Computed values

WMoN2 (space group P3m1) / DFT-PBE / atomic volume 11.9 Å³ per atom
ordered TlCl$_{0.5}$Br$_{0.5}$ (space group No. 74) / PET-OMAD-S (machine-learned potential) / atomic volume 33.5 Å³ per atom
Ba$_2$GdRu$_4$Ge$_{16}$ (space group No. 139) / PBE+U / atomic volume 21.0 Å³ per atom
ordered Ge$_{0.25}$Sn$_{0.75}$O$_2$ (space group No. 149) / DFT-PBEsol / atomic volume 22.1 Å³ per atom